- Be2ClF7 (space group Ama2), (011) surface: r2SCAN+rVV10 specific surface energy 0.48 J/m^2
- (11-20)-oriented AlInLi2 surface (space group R-3m): r²SCAN specific surface energy 0.63 J/m^2
- (1 0 0)-oriented Al4ZnNi surface (space group P4/mmm), spin polarisation off: r²SCAN specific surface energy 1.44 J/m^2
- DyAlWO6 (space group Pna21), (100) surface: r²SCAN specific surface energy 1.25 J/m^2
- (0 0 1)-oriented PbMgNa surface (space group P4/nmm): r²SCAN specific surface energy 0.21 J/m^2
- (3 1 0)-oriented YCa3O4 surface (space group Cmmm): r²SCAN specific surface energy 0.82 J/m^2
- (0 7 1)-oriented Cr5C4N surface (space group Amm2), spin polarisation off: GGA-PBEsol specific surface energy 3.95 J/m^2
- (0 0 1)-oriented Zn4Cd3HgMg4As8 surface (space group C2/c): r²SCAN specific surface energy 0.53 J/m^2